Computed values

Crystal & Symmetry & System & Functional & Remark & Result \\
\hline
beta-Si3N4 & - & carbon-on-nitrogen substitution (CN) (site 1 of 2), 1 in 16 & GGA-PBEsol & - & net spin magnetic moment per cell 1 Bohr magnetons; largest single-site spin moment (m_max) 0.373 Bohr magnetons \\
matlockite-type BaFBr & P4/nmm & neutral Br interstitial, 24-atom cell & DFT-LDA & doubtful & net spin magnetic moment per cell 0.331 Bohr magnetons; largest single-site spin moment (m_max) 0.098 Bohr magnetons \\
Ca3MnO4 & C2/m & scandium-on-calcium substitution (ScCa) (site 1 of 2), under +0.5% of biaxial strain in the (010) plane ({110} on the underlying cubic axes), 8.33% Sc & GGA-PBEsol & - & net spin magnetic moment per cell 19 Bohr magnetons; largest single-site spin moment (m_max) 4.310 Bohr magnetons \\
CrCo3Si4 & R3 & neutral silicon vacancy defect (VSi) (next to 6 Co, 1 Cr and 6 Si), 32-atom cell & r²SCAN & doubtful & net spin magnetic moment per cell 15.45 Bohr magnetons \\
Ga3Te2Se & - & antimony-on-tellurium substitution (SbTe) (site 4 of 4) in a sheet, 8.33% Sb & DFT-LDA & doubtful & net spin magnetic moment per cell 0.491 Bohr magnetons; largest single-site spin moment (m_max) 0.152 Bohr magnetons \\
ScGa2AlO6 & R3 & neutral gallium vacancy defect (VGa) (site 1 of 2), 40-atom cell & mBJ & - & net spin magnetic moment per cell 3 Bohr magnetons; largest single-site spin moment (m_max) 0.749 Bohr magnetons \\
InAlN2 & P3m1 & neutral Al vacancy, 36-atom cell & AM05 & doubtful: the moment doesn't fit the electron count, so bands are partly filled on this k-mesh & net spin magnetic moment per cell 2.818 Bohr magnetons; largest single-site spin moment (m_max) 0.412 Bohr magnetons \\
GaAlAs2 & Cm & neutral Ga vacancy (site 2 of 3), 36-atom cell & GGA-PBEsol & doubtful & net spin magnetic moment per cell 0.250 Bohr magnetons; largest single-site spin moment (m_max) 0.035 Bohr magnetons \\
Zn2PI & R3m & germanium-on-phosphorus substitution (GeP), 1 in 7 & SCAN & doubtful: the moment doesn't fit the electron count, so bands are partly filled on this k-mesh & net spin magnetic moment per cell 0.556 Bohr magnetons; largest single-site spin moment (m_max) 0.096 Bohr magnetons \\
Sc2InAl2N5 & R-3m & zinc-on-aluminum substitution (ZnAl), 1 in 8 & GGA-PBE & - & net spin magnetic moment per cell 0.936 Bohr magnetons; largest single-site spin moment (m_max) 0.123 Bohr magnetons \\
Mg7ZnS8 & Cmmm & Ag substituting for Mg (site 1 of 4), 1 in 21 & r²SCAN & - & net spin magnetic moment per cell 1 Bohr magnetons; largest single-site spin moment (m_max) 0.252 Bohr magnetons \\
ε-FeSi & - & cobalt-on-iron substitution (CoFe), 25% Co & WC & doubtful: the moment doesn't fit the electron count, so bands are partly filled on this k-mesh & net spin magnetic moment per cell 2.421 Bohr magnetons; largest single-site spin moment (m_max) 0.758 Bohr magnetons \\
Ba2ZrPbO6 & P4/mmm & arsenic-on-oxygen substitution (AsO) (next to 2 Pb), 1 in 24 & GGA-PBE & - & net spin magnetic moment per cell 1 Bohr magnetons; largest single-site spin moment (m_max) 0.303 Bohr magnetons \\
beta-Y2Si2O7 & C2/m & neutral Si vacancy, 33-atom cell & r2SCAN+D3(BJ) & - & net spin magnetic moment per cell 4 Bohr magnetons; largest single-site spin moment (m_max) 0.924 Bohr magnetons \\
Mo2SSe2Te & P3m1 & Br substituting for Se (site 1 of 2), 1 in 8 & r2SCAN+D3(BJ) & doubtful & net spin magnetic moment per cell 0.186 Bohr magnetons; largest single-site spin moment (m_max) 0.045 Bohr magnetons \\
ZnSnSi2O7 & C2 & antimony-on-silicon substitution (SbSi), 1 in 6 & PBE+D3 & doubtful & net spin magnetic moment per cell 0.926 Bohr magnetons \\
Cs2ReCl6 & Fm-3m & tellurium-on-chlorine substitution (TeCl), 1 in 24 & rSCAN & - & net spin magnetic moment per cell 11 Bohr magnetons; largest single-site spin moment (m_max) 2.432 Bohr magnetons \\
InGa3Se3S & P3m1 & mercury-on-indium substitution (HgIn), 1 in 4 & vdW-DF & doubtful: a missing or small moment may come from starting with too little spin, or none & net spin magnetic moment per cell 0.000 Bohr magnetons; largest single-site spin moment (m_max) 0.000 Bohr magnetons \\
GeSb2Se4 & - & neutral selenium vacancy defect (VSe) (site 3 of 4) in a sheet, 28-atom cell & rev-vdW-DF2 & doubtful & net spin magnetic moment per cell 0.162 Bohr magnetons; largest single-site spin moment (m_max) 0.034 Bohr magnetons \\
Li2Mn3NbO8 & C2/m & neutral oxygen vacancy defect (VO) (next to 1 Li and 3 Mn), 28-atom cell & r²SCAN & doubtful: the moment doesn't fit the electron count, so bands are partly filled on this k-mesh & net spin magnetic moment per cell 7.333 Bohr magnetons; largest single-site spin moment (m_max) 3.704 Bohr magnetons \\
Ge2SiN4 & R3m & C substituting for N (site 4 of 4), 12.5% C & revPBE & doubtful & net spin magnetic moment per cell 0.256 Bohr magnetons; largest single-site spin moment (m_max) 0.047 Bohr magnetons \\
CdZn5O6 & P3m1 & silver-on-zinc substitution (AgZn) (site 2 of 5), 1 in 20 & optB88-vdW & doubtful & net spin magnetic moment per cell 0.378 Bohr magnetons; largest single-site spin moment (m_max) 0.142 Bohr magnetons \\
GeSi2N4 & P21/m & neutral nitrogen self-interstitial (N(i)), 28-atom cell & r²SCAN & - & net spin magnetic moment per cell 1 Bohr magnetons; largest single-site spin moment (m_max) 0.588 Bohr magnetons \\
La5YO9 & P3m1 & barium-on-lanthanum substitution (BaLa) (site 4 of 5), 1 in 15 & GGA-PBE & doubtful: the moment doesn't fit the electron count, so bands are partly filled on this k-mesh & net spin magnetic moment per cell 0.820 Bohr magnetons; largest single-site spin moment (m_max) 0.070 Bohr magnetons \\